DFT results

[r2SCAN+rVV10] H-covered AlN(0001), neutral As atom on N's site, H on three top atoms in four, 1.00 nm² cell (remark: includes a rearrangement of the surface): mean length of the As atom's bonds to the host (in the second atomic layer) = 2.36 Å, mean length of the As atom's bonds to the host (in the fourth atomic layer) = 2.33 Å